| formula | symmetry | case | method | remark | result |
|---|---|---|---|---|---|
| ReVTi₂S₈ | No. 44 | - | HSE06+D3(BJ) | - | E_form -1.19 eV per atom |
| TeSbCl | No. 156 | - | r²SCAN+D3(BJ) | - | E_form -0.54 eV per atom |
| ZnLi₃Ir₈Ge₄ | No. 139 | on the lattice of Co8Li3ZnGe4 | HSE | - | calculated electronic band gap 0.00 eV |
| SnWS₂Se₂ | No. 164 | - | rev-vdW-DF2 | - | E_form -0.35 eV per atom |
| Au₇PtTi | No. 44 | - | r²SCAN+SOC | - | atomic volume 17.0 A^3/atom |
| Ti₂SnBaO₆ | No. 8 | - | MACE-MPA-0 (machine-learned potential) | without LO-TO splitting | maximum zone-center phonon frequency (no LO-TO splitting) 640 cm^-1 |
| C₃₀H₁₅IN₉ | No. 1 | at 2 GPa | HSE06+D3(BJ) | doubtful: a missing or small moment may come from starting with too little spin, or none | largest atomic spin magnetic moment 0.000 μB |
| GaInSSe | No. 156 | - | r²SCAN+D3(BJ) | - | calculated minimum vertical band gap 0.963 eV |